Calculated properties

| crystal | symmetry | case | method | remark | effective mass of electrons [m₀] |
|---|---|---|---|---|---|
| Li₂HgI₄ | I4̄ | - | DFT (PBE) | - | 0.47 |
| ScGa₂AlN₄ | P3m1 | +2.4% (0001) biaxial strain | DFT (r2SCAN) | - | 0.23 |
| NaYbS₂ | R3̄m | - | mBJ+SOC | - | 0.60 |
| Mo₄SSe₅Te₂ | P3m1 | -0.8% (0001) biaxial strain | PBE+D3(BJ) | - | 0.58 |
| Ba₂Bi₂O₅ | P2₁/c | -1.2% (001) biaxial strain | DFT (r2SCAN) | - | 0.61 |
| CsBiF₄ | R3̄m | at a pressure of 1.5 GPa | DFT (r2SCAN) | doubtful | 1.26 |
| MoW₃S₆Se₂ | Cm | - | rev-vdW-DF2 | doubtful | 0.53 |
| TiBr₄ | C2/c | +2.4% biaxial strain in (001), no Poisson relaxation | DFT (PBE) | - | 3.84 |
| NaLi₇O₄ | Cm | - | DFT (PBEsol) | - | 0.66 |
| Ga₃ScO₆ | R3̄ | - | DFT (PBE) | - | 0.32 |
| Ba3HfZr2O9 | Cmmm | -1.5% biaxial strain in the (001) plane | DFT (PBEsol) | - | 0.46 |
| HfWO5 | Pmn21 | - | DFT (PBE) | - | 0.75 |
| K2Cu2SeTe | P4mm | - | DFT (PBEsol) | - | 0.11 |
| Ca₂In₂O₅ | Ima2 | +0.5% (001) biaxial strain | DFT (PBE) | - | 0.33 |
| Hf2S3Se | P3m1 | +3% biaxial strain in the (0001) plane, other dimensions held | DFT (PBE) | - | 0.70 |
| SnZnO₂ | P4mm | - | r2SCAN+D3(BJ) | - | 0.51 |